Calculated properties

1. amorphous In-Ga-Zn-O (In:Ga:Zn = 1:3:6), Zn atom (neighbours O at 1.88, 1.95, 1.99 and 2.14 Å; nearest metal Zn at 2.82 Å; 2.38 Å from the defect) at an O vacancy (charge +1; the missing O was bonded to 2 Ga and 2 Zn; nearest metals Ga at 1.9 Å, Zn at 2.4 Å, Zn at 2.4 Å, Ga at 2.7 Å and Ga at 3.5 Å): LAK on r2SCAN geometries (remark: a learned potential made the glass; this form is never the stable one in HSE06) s-like net spin within the atom's PAW radius 0.000 electrons, p spin population ρp inside the atom's PAW sphere 0.001 electrons, d component of the site-projected spin magnetisation (PAW sphere) 0.008 electrons
2. amorphous In-Ga mixed oxide with a molar In-to-Ga ratio of 1:2, In atom (neighbours O at 2.09, 2.12, 2.19, 2.20, 2.33 and 2.38 Å; nearest metal Ga at 3.26 Å; 6.25 Å from the defect) at an O vacancy holding one H (charge 0; as H on metal; the missing O was bonded to 1 In and 2 Ga; nearest metals Ga at 1.6 Å, Ga at 1.7 Å, In at 2.9 Å, Ga at 3.1 Å and Ga at 3.2 Å): DFT (r2SCAN) (remark: a learned potential made the glass; this form is never the stable one in HSE06) s-like net spin within the atom's PAW radius 0.002 electrons, p spin population ρp inside the atom's PAW sphere 0.002 electrons, d component of the site-projected spin magnetisation (PAW sphere) 0.001 electrons
3. low-density a-InGaZnO4 model with ρ = 5.24 g·cm⁻³, O atom (neighbours Ga at 1.87 Å (which has 4 O), Ga at 1.88 Å (3 O), In at 2.12 Å (5 O); 3.14 Å from the defect) at an O vacancy holding one H (charge 0; as H on metal; the missing O was bonded to 1 Ga and 2 Zn; nearest metals Ga at 1.8 Å, Zn at 1.9 Å, Zn at 2.1 Å, Zn at 2.8 Å and Zn at 3.8 Å): HSE06 on r2SCAN geometries (remark: a learned potential made the glass; it may ionize in a larger cell; this form is never the stable one in HSE06) s-like net spin within the atom's PAW radius 0.005 electrons, p spin population ρp inside the atom's PAW sphere 0.022 electrons
4. amorphous In-Zn oxide (In:Zn = 2:1), O atom (neighbours In at 2.16 Å (which has 4 O), In at 2.23 Å (6 O), In at 2.32 Å (6 O), In at 2.34 Å (6 O); 4.51 Å from the defect) at an O vacancy holding one H (charge 0; as H on metal; the missing O was bonded to 4 In; nearest metals In at 2.0 Å, In at 2.2 Å, In at 2.2 Å, In at 2.7 Å and Zn at 3.6 Å): HSE06 on r2SCAN geometries (remark: a learned potential made the glass; it may ionize in a larger cell; this form is never the stable one in HSE06) s-like net spin within the atom's PAW radius 0.008 electrons, p spin population ρp inside the atom's PAW sphere 0.071 electrons
5. amorphous In-Ga-Zn-O (In:Ga:Zn = 1:4:1), Zn atom (neighbours O at 1.82, 1.97 and 1.99 Å; nearest metal Zn at 2.78 Å; 2.02 Å from the defect) at an O vacancy (charge +1; the missing O was bonded to 1 Ga and 2 Zn; nearest metals Ga at 1.8 Å, Zn at 2.0 Å, Zn at 2.3 Å, Ga at 3.2 Å and Ga at 3.5 Å): HSE06 on r2SCAN geometries (remark: a learned potential made the glass; this form is never the stable one in HSE06) s-like net spin within the atom's PAW radius 0.013 electrons, p spin population ρp inside the atom's PAW sphere 0.018 electrons, d component of the site-projected spin magnetisation (PAW sphere) 0.012 electrons
6. amorphous In-Ga mixed oxide with a molar In-to-Ga ratio of 1:5, Ga atom (neighbours O at 1.89, 1.89 and 1.89 Å; nearest metal Ga at 3.03 Å; 2.33 Å from the defect) with the most spin in its sphere at an O vacancy holding one H (charge 0; as H on metal; the missing O was bonded to 3 Ga; nearest metals Ga at 1.6 Å, Ga at 1.9 Å, Ga at 2.3 Å, Ga at 3.4 Å and Ga at 3.6 Å): LAK on r2SCAN geometries (remark: a learned potential made the glass; this form is never the stable one in HSE06) s-like net spin within the atom's PAW radius 0.165 electrons, p spin population ρp inside the atom's PAW sphere 0.125 electrons, d component of the site-projected spin magnetisation (PAW sphere) 0.001 electrons
7. amorphous In-Ga oxide (In:Ga = 3:1), In atom (neighbours O at 2.09, 2.11, 2.16, 2.17 and 2.58 Å; nearest metal In at 2.90 Å; 3.7 Å from the defect) at an O vacancy holding one H (charge 0; as H on metal; the missing O was bonded to 2 In and 2 Ga; nearest metals Ga at 2.0 Å, In at 2.3 Å, Ga at 2.4 Å, In at 2.4 Å and Ga at 3.4 Å): DFT (r2SCAN) (remark: a learned potential made the glass; it may ionize in a larger cell; this form is never the stable one in HSE06) s-like net spin within the atom's PAW radius 0.043 electrons, p spin population ρp inside the atom's PAW sphere 0.041 electrons, d component of the site-projected spin magnetisation (PAW sphere) 0.014 electrons
8. amorphous In-Ga-Zn-O (In:Ga:Zn = 3:1:2), Zn atom (neighbours O at 1.95, 1.96 and 1.96 Å; nearest metal Ga at 2.89 Å; 1.72 Å from the defect) at an O vacancy holding one H (charge 0; as H on metal; the missing O was bonded to 3 In and 1 Ga; nearest metals Zn at 1.7 Å, Ga at 1.8 Å, In at 2.5 Å, Zn at 2.9 Å and Zn at 3.5 Å): DFT (r2SCAN) (remark: a learned potential made the glass; this form is never the stable one in HSE06) s-like net spin within the atom's PAW radius 0.035 electrons, p spin population ρp inside the atom's PAW sphere 0.041 electrons, d component of the site-projected spin magnetisation (PAW sphere) 0.009 electrons
9. amorphous In-Ga-Zn-O (In:Ga:Zn = 1:2:1), O atom (neighbours Ga at 1.85 Å (which has 3 O), Ga at 1.91 Å (4 O), Ga at 2.04 Å (5 O); 2.05 Å from the defect) at an O vacancy holding one H (charge 0; as H on metal; the missing O was bonded to 2 Ga and 1 Zn; nearest metals Ga at 1.6 Å, Zn at 2.1 Å, Ga at 2.3 Å, Ga at 3.1 Å and Zn at 3.1 Å): DFT (r2SCAN) (remark: a learned potential made the glass; this form is never the stable one in HSE06) s-like net spin within the atom's PAW radius 0.004 electrons, p spin population ρp inside the atom's PAW sphere 0.042 electrons
10. amorphous In-Ga-Zn-O (In:Ga:Zn = 1:3:2), Ga atom (neighbours O at 1.82, 1.83 and 1.85 Å; nearest metal Ga at 2.91 Å; 1.92 Å from the defect) with the most spin in its sphere at an O vacancy (charge +1; the missing O was bonded to 2 Ga and 1 Zn; nearest metals Ga at 1.6 Å, Ga at 1.9 Å, Zn at 2.1 Å, Zn at 3.8 Å and Ga at 3.8 Å): LAK on r2SCAN geometries (remark: a learned potential made the glass; this form is never the stable one in HSE06) s-like net spin within the atom's PAW radius 0.059 electrons, p spin population ρp inside the atom's PAW sphere 0.082 electrons, d component of the site-projected spin magnetisation (PAW sphere) 0.012 electrons
11. amorphous In2O3, In atom (neighbours O at 2.05, 2.10, 2.16 and 2.27 Å; nearest metal In at 3.13 Å; 2.23 Å from the defect) with the most spin in its sphere at an O vacancy (charge +1; the missing O was bonded to 4 In; nearest metals In at 1.9 Å, In at 2.2 Å, In at 2.3 Å, In at 2.6 Å and In at 3.6 Å): LAK on r2SCAN geometries (remark: a learned potential made the glass; it may ionize in a larger cell; this form is never the stable one in HSE06) s-like net spin within the atom's PAW radius 0.077 electrons, p spin population ρp inside the atom's PAW sphere 0.081 electrons, d component of the site-projected spin magnetisation (PAW sphere) 0.002 electrons
12. amorphous Ga2O3, Ga atom (neighbours O at 1.81, 1.83, 1.90 and 1.90 Å; nearest metal Ga at 3.02 Å; 4.14 Å from the defect) at interstitial H (charge 0; as H on metal; nearest metals Ga at 1.8 Å, Ga at 1.9 Å, Ga at 2.4 Å, Ga at 2.9 Å and Ga at 3.0 Å): HSE06 on r2SCAN geometries (remark: a learned potential made the glass; the structure isn't a minimum in HSE06; this form is never the stable one in HSE06) s-like net spin within the atom's PAW radius 0.001 electrons, p spin population ρp inside the atom's PAW sphere 0.003 electrons, d component of the site-projected spin magnetisation (PAW sphere) 0.001 electrons
13. amorphous In-Ga mixed oxide with a molar In-to-Ga ratio of 1:1, O atom (neighbours Ga at 1.87 Å (which has 4 O), In at 2.12 Å (5 O), In at 2.13 Å (4 O); 2.33 Å from the defect) at an O vacancy (charge +1; the missing O was bonded to 2 In and 1 Ga; nearest metals Ga at 1.7 Å, In at 1.9 Å, In at 2.7 Å, Ga at 3.1 Å and Ga at 3.2 Å): HSE06 on r2SCAN geometries (remark: a learned potential made the glass; this form is never the stable one in HSE06) s-like net spin within the atom's PAW radius 0.006 electrons, p spin population ρp inside the atom's PAW sphere 0.059 electrons
14. amorphous Ga-Zn mixed oxide with a molar Ga-to-Zn ratio of 1:1, Ga atom (neighbours O at 1.82, 1.85 and 1.94 Å; H at 1.64 Å; nearest metal Ga at 2.92 Å; 1.64 Å from the defect) at an O vacancy holding one H (charge 0; as H on metal; the missing O was bonded to 2 Ga and 1 Zn; nearest metals Ga at 1.8 Å, Zn at 2.0 Å, Ga at 2.9 Å, Zn at 3.0 Å and Zn at 3.1 Å): DFT (r2SCAN) (remark: a learned potential made the glass; this form is never the stable one in HSE06) s-like net spin within the atom's PAW radius 0.006 electrons, p spin population ρp inside the atom's PAW sphere 0.010 electrons, d component of the site-projected spin magnetisation (PAW sphere) 0.001 electrons
15. amorphous In-Ga-Zn-O (In:Ga:Zn = 1:1:4), In atom (neighbours O at 2.09, 2.10, 2.11, 2.16 and 2.22 Å; nearest metal Zn at 2.98 Å; 4.83 Å from the defect) at an O vacancy (charge +1; the missing O was bonded to 1 Ga and 2 Zn; nearest metals Ga at 1.8 Å, Zn at 2.0 Å, Zn at 2.3 Å, Zn at 3.1 Å and Zn at 3.1 Å): HSE06 on r2SCAN geometries (remark: a learned potential made the glass; this form is never the stable one in HSE06) s-like net spin within the atom's PAW radius 0.004 electrons, p spin population ρp inside the atom's PAW sphere 0.002 electrons, d component of the site-projected spin magnetisation (PAW sphere) 0.001 electrons
16. amorphous Ga-Zn oxide (Ga:Zn = 2:1), Ga atom (neighbours O at 1.83, 1.85, 1.85 and 1.89 Å; nearest metal Ga at 3.13 Å; 4.19 Å from the defect) at an O vacancy (charge +1; the missing O was bonded to 3 Ga; nearest metals Ga at 1.8 Å, Ga at 1.8 Å, Ga at 2.6 Å, Ga at 3.5 Å and Ga at 3.5 Å): DFT (r2SCAN) (remark: a learned potential made the glass; this form is never the stable one in HSE06) s-like net spin within the atom's PAW radius 0.002 electrons, p spin population ρp inside the atom's PAW sphere 0.001 electrons, d component of the site-projected spin magnetisation (PAW sphere) 0.001 electrons